orthorhombic Al2Ga2Mg3 (space group Immm) / r2SCAN / electrons per atom (filled shells, Ga 4s): 1.4 / band centre from the Fermi level (filled shells, Ga 4s): -6.17 eV / electrons per atom (filled shells, Ga 4p): 2.8 / band centre from the Fermi level (filled shells, Ga 4p): -3.20 eV / electrons per atom (filled shells, Al 3p): 2.5 / band centre from the Fermi level (filled shells, Al 3p): -3.68 eV
trigonal Ir2Rh7 (space group P-31m) / r2SCAN / width of hyperbolic range: 0.00 eV / mean interband ε2 from 800 to 2500 nm: 67
orthorhombic CuRb2Br2Cl2 (space group Cmce) / r2SCAN+rVV10 / distance to the next valence band of its spin: 0.21 eV
monoclinic BaTeF6 (space group P21/c) / r2SCAN / mean Bader basin volume (Ba): 23.7 Å³ / mean Bader basin volume (Te): 14.1 Å³ / mean Bader basin volume (F): 14.8 Å³
orthorhombic MnEuH5 (space group Pnma) / r2SCAN / energy of formation: -0.36 eV/atom
tetragonal AlPdNi4As (space group P4/mmm) / r2SCAN / field gradient Vzz (Ni): 0.86 ×10²¹ V/m² / field gradient's asymmetry (Ni): 0.73 / quadrupole coupling size (Ni): 3.37 MHz / highest NQR line (Ni): 1.82 MHz / field gradient Vzz (Al): -0.12 ×10²¹ V/m² / field gradient's asymmetry (Al): 0.00
cubic ZnCoFeV (space group F-43m) / r2SCAN / energy of formation: -0.06 eV/atom
monoclinic MnCoMgO4 (space group P2/m) / HSE06 / theoretical band gap: 3.00 eV
rhombohedral MnHg3Br8 (space group R-3m) / r2SCAN+U+rVV10 / net moment: 0.00 μB/atom
tetragonal CrK4Cl6 (space group P4/mnc) / r2SCAN+U+rVV10 / nearest neighbours (Cr–Cl): 2.37 Å / nearest neighbours (K–Cl): 3.10 Å
triclinic C12H34Cl2N4O2P2Pt (space group P-1) / r2SCAN+rVV10 / distance to the next valence band: 0.00 eV
tetragonal Pd5HfSb (space group P4/mmm), 121Sb Mössbauer spectrum / r2SCAN / isomer shift against InSb (Sb): 1.13 mm/s / quadrupole coupling (Sb): -0.89 mm/s / field gradient Vzz (Sb): 2.02 ×10²¹ V/m² / field gradient's asymmetry (Sb): 0.00
Sr2Zn4InSi3 (space group P-4m2) / r2SCAN / energy of formation: -0.34 eV/atom
cubic IrNiTaMg (space group F-43m) / r2SCAN / shear modulus: 81.4 GPa / Young's modulus: 215 GPa / Poisson ratio: 0.32 / density: 12.8 g/cm³ / hydrostatic bulk modulus: 200 GPa / universal anisotropy index: 1.4
triclinic C15H13NO3 (space group P-1) / r2SCAN+rVV10 / electron mass (at 19° from the normal to the ab plane): 2.0 m_e / electron mass (at 15° from b): 3.9 m_e / electron mass (at 29° from a): 23 m_e
monoclinic MoMgF5 (space group P21/c) / r2SCAN+U / mean Bader charge (Mg): 1.81 e / mean Bader charge (Mo): 2.21 e / mean Bader charge (F): -0.80 e
SrCu2 (space group P6/mmm) / r2SCAN / absorption of a small sphere in water (400 to 700 nm): 25 μm²/μm³ / absorption of a small sphere in water (700 to 1350 nm): 9.3 μm²/μm³
CaCoC (space group P21/c) / r2SCAN / interband ε2 (3 eV): 7.6 / interband ε2 (5 eV): 5.3
orthorhombic Sn5La2Ca (space group Cmcm) / r2SCAN / states at Fermi level with spin-orbit coupling: 0.44 per eV per atom
triclinic Ti2ON2 (space group P1) / r2SCAN / energy of formation: -2.13 eV/atom
monoclinic Ag2NiY8 (space group C2/m) / r2SCAN / volume: 27.1 Å³/atom
La8PdAs3Te4 (space group R-3m) / r2SCAN+rVV10 / shear modulus: 32.7 GPa / Young's modulus: 83.5 GPa / Poisson ratio: 0.28 / density: 6.44 g/cm³ / hydrostatic bulk modulus: 62.1 GPa / universal anisotropy index: 1.2
orthorhombic Na2FrBS3 (space group Pmmn) / r2SCAN+rVV10 / mean Bader charge (Fr): 0.81 e / mean Bader charge (Na): 0.85 e / mean Bader charge (B): 1.73 e / mean Bader charge (S): -1.42 e
triclinic Cr5O10P2 (space group P-1) / r2SCAN+U / elastic constant (C45): 8.5 GPa / elastic constant (C46): 3.5 GPa / elastic constant (C56): -0.6 GPa